| Formula | Case | Method | Remark | Common logarithm of the forward reaction rate coefficient (per second, from the adsorbed state) at 400 °C |
|---|---|---|---|---|
| amorphous SiO2 with 4.1×10¹⁴ OH/cm² | reaction O-[C3H9Si]* + MoCl5 → O-MoCl4* + [C3H9Si]Cl at a full inhibitor layer of (dimethylamino)trimethylsilane (bound by SiMe3(NMe2) + H* → SiC3H9* + C2H7N; 2.8 per nm²), less one molecule per cell,, 1.45 nm² supercell, gas pressure 10 Pa | transition-state theory on optB88-vdW//r2SCAN+rVV10 | not checked against measurements; an unconfirmed saddle; one patch of a glass that a learned potential made; the slab has a lower form; with estimated vibrations | -1.1 |